First-principles data

formula & case & method & remark & result \\
\hline
bare C54-TiSi2(001) & reaction HfCl4 → HfCl4* (between the inhibitors) at a full inhibitor layer of bis(dimethylamino)dimethylsilane (bound by SiMe2(NMe2)2 → SiC4H12N* + C2H6N*; 1.3 per nm²), 1.57 nm² cell & rev-vdW-DF2//r2SCAN+rVV10 & not checked against measurements; the slab has a lower form & reaction energy to the adsorbed products, relative to the separated reactants -2.57 eV \\
the reaction Al(CH3)2* + MoOCl3* → Al(CH3)2Cl* + MoOCl2* on Mo(110) & - & r2SCAN+rVV10//rev-vdW-DF2 & this method puts whole depositions too far uphill & Δ$_{r}$E for separately adsorbed species 0.12 eV \\
methylated amorphous SiO$_{2}$ with 2.8 Si-CH$_{3}$/nm² and 1.4 OH/nm² (model of SiOCH) & reaction O-H* + SiMe3(NEt2) → O-SiMe3* + HNEt2 (SiMe3(NEt2) = (diethylamino)trimethylsilane), 1.45 nm² cell & rev-vdW-DF2//r2SCAN+rVV10 & not checked against measurements; one patch of a glass that a learned potential made; the slab may have a lower form & reaction energy to the adsorbed products, relative to the separated reactants -1.36 eV; ΔE$_{rxn}$ (separated reactants → separated products) -0.98 eV; product desorption energy 0.38 eV \\
the reaction Ni(CH2CHCH2)2* + H* → Ni(CH2CHCH2)* + CH3CHCH2* on Al/Ni-terminated NiAl(110) & - & optB88-vdW//rev-vdW-DF2 & this method puts whole depositions too far uphill & Δ$_{r}$E for separately adsorbed species -0.67 eV \\
the reaction SiHI3* → SiHI2* + I* on Ni/Si-terminated NiSi(111) & - & r2SCAN+rVV10//rev-vdW-DF2 & not checked against measurements & Δ$_{r}$E for separately adsorbed species -1.83 eV \\
amorphous Al$_{2}$O$_{3}$ surface with an OH density of 7.2 nm⁻² & reaction [C2H2N3]H* + MoCl5 → [C2H2N3]MoCl4* + HCl at a full inhibitor layer of 1,2,4-triazole (bound by triazole + OH* → C2H2N3* + H2O; 2.7 per nm²), less one molecule per cell,, 1.11 nm² cell & HSE06-D3(BJ)//r2SCAN+rVV10 & not checked against measurements; one patch of a glass that a learned potential made; the slab has a lower form & ΔE$_{rxn}$ (separated reactants → separated products) 1.05 eV \\
reaction RuF₅* + Si* → RuF₄* + SiF* on the Ru(0001) surface & - & RPBE//rev-vdW-DF2 & this method puts whole depositions too far uphill & Δ$_{r}$E for separately adsorbed species -1.71 eV \\
Pt(PF$_{3}$)$_{4}$* → Pt(PF$_{3}$)$_{3}$* + PF$_{3}$* reaction on silicon-terminated PtSi(011) (axes b < a < c) & - & r2SCAN+rVV10//rev-vdW-DF2 & this method puts whole depositions too far uphill & Δ$_{r}$E for separately adsorbed species -1.00 eV \\